{"formula": "CH3-terminated α-cristobalite SiO2(101) (4.9 Si-CH3/nm²)", "case": "C atom (in CHF2; bonded to H and 2 F, and to C of the surface) of reacted CF2 (turned into CHF2 (with H from the slab, on C)), coverage 0.61 per nm²", "xc": "r2SCAN+rVV10", "remark": "other products may be lower", "C–H bond length [Å]": 1.10, "C–F bond length [Å]": 1.37, "d(C–C) to the surface [Å]": 1.50, "height z (z = 0 at the top heavy atom of the adsorbate-free surface) [Å]": 0.5}